We ran PET-OMat (a learned potential that was trained on PBE), at its own relaxed structure and not DFT's on Lu5Si3 in P6_3/mcm, #193 and found that its formation energy is -0.70 eV/atom. When Cs2HgCl4 in Pnma is calculated with RPBE, the formation energy is -1.41 eV/atom.